Simulation summary

a photodiode's simulation (drift-diffusion, with HSE06's gap and AMSET on r²SCAN's bands) run on tetragonal Sr₂ZnSi₂O₇ in P4̄2₁m finished: QE (λ = 248 nm) = 0.00 %
a photodiode's simulation (drift-diffusion, with HSE06's gap and AMSET on r²SCAN's bands) run on orthorhombic Li₂SiO₃ in Cmc2₁ finished: QE (λ = 248 nm) = 0.00 %